Calculated properties

the gas-phase dissociative ionization e⁻ + YOBr → YO + Br⁺ + 2 e⁻ by B2GP-PLYP-D3(BJ)//ωB97X-D3(BJ) (remark: not checked against measurements) → thermodynamic energy threshold E_thr at 0 K 15.79 eV
reaction CoI(CO)2(g) + e⁻ → CoI(CO)(g) + CO⁺(g) + 2e⁻ by PBE0-D3(BJ)//ωB97X-D3(BJ) (remark: not checked against measurements) → thermodynamic energy threshold E_thr at 0 K 15.02 eV
gas-phase dissociative ionization e⁻ + Nb(OMe)3 → Nb(OMe)2 + OCH3⁺ (rearranged) + 2 e⁻ by PBE0-D3(BJ)//ωB97X-D3(BJ) (remark: not checked against measurements) → thermodynamic energy threshold E_thr at 0 K 11.13 eV
the gas-phase dissociative electron attachment e⁻ + NbF5 → NbF4⁻ + F by ωB97M-V//ωB97X-D3(BJ) (remark: not checked against measurements) → thermodynamic energy threshold E_thr at 0 K 3.57 eV
the gas-phase dissociative electron attachment e⁻ + CH2FBr → CH2Br⁻ + F by ωB97M-V//ωB97X-D3(BJ) (remark: not checked against measurements) → thermodynamic energy threshold E_thr at 0 K 3.80 eV
the gas-phase dissociative electron attachment e⁻ + RuO2Br → RuO2⁻ + Br by PBE0-D3(BJ)//ωB97X-D3(BJ) (remark: not checked against measurements) → thermodynamic energy threshold E_thr at 0 K 0.59 eV
gas-phase dissociative ionization e⁻ + InCl3(OMe2) → InCl3 + Me2O⁺ + 2 e⁻ by ωB97M-V//ωB97X-D3(BJ) (remark: not checked against measurements) → thermodynamic energy threshold E_thr at 0 K 10.78 eV
H-loss channel forming P(O)H⁻ in DEA to gaseous P(O)H2 by B2GP-PLYP-D3(BJ)//ωB97X-D3(BJ) (remark: not checked against measurements) → thermodynamic energy threshold E_thr at 0 K 1.01 eV
gas-phase ion-pair formation e⁻ + Mo(CO)(PMe3) → Mo(PMe3)⁻ + CO⁺ + e⁻ by r2SCAN-D4//ωB97X-D3(BJ) (remark: not checked against measurements) → thermodynamic energy threshold E_thr at 0 K 15.65 eV
the gas-phase dissociative ionization e⁻ + SiMe3(CF3) → SiMe3 + CF3⁺ + 2 e⁻ by ωB97M-V//ωB97X-D3(BJ) (remark: not checked against measurements) → thermodynamic energy threshold E_thr at 0 K 13.06 eV
fragmentation of an isolated MoCl5(NH2) molecule into MoCl5⁻ and NH2 upon electron attachment by PBE0-D3(BJ)//ωB97X-D3(BJ) (remark: not checked against measurements) → thermodynamic energy threshold E_thr at 0 K -2.72 eV
reaction SOF(g) + e⁻ → SF⁺(g) + O(g) + 2e⁻ by r2SCAN-D4//ωB97X-D3(BJ) (remark: not checked against measurements) → thermodynamic energy threshold E_thr at 0 K 15.63 eV
the gas-phase dissociative ionization e⁻ + GeH2I → GeH2 + I⁺ + 2 e⁻ by B2GP-PLYP-D3(BJ)//ωB97X-D3(BJ) (remark: not checked against measurements) → thermodynamic energy threshold E_thr at 0 K 12.16 eV
gas-phase dissociative ionization e⁻ + GaCp → Ga⁺ + Cp + 2 e⁻ by CCSD(T)//ωB97X-D3(BJ) (remark: not checked against measurements) → thermodynamic energy threshold E_thr at 0 K 9.64 eV
electron-impact fragmentation of IrF2Cl gas into the cation IrF2⁺ and the atomic anion Cl⁻ by CCSD(T)//ωB97X-D3(BJ) (remark: not checked against measurements) → thermodynamic energy threshold E_thr at 0 K 9.50 eV
gas-phase dissociative electron attachment e⁻ + GaMe(OtBu) → Ga(OtBu) + CH3⁻ by B2GP-PLYP-D3(BJ)//ωB97X-D3(BJ) (remark: not checked against measurements) → thermodynamic energy threshold E_thr at 0 K 0.91 eV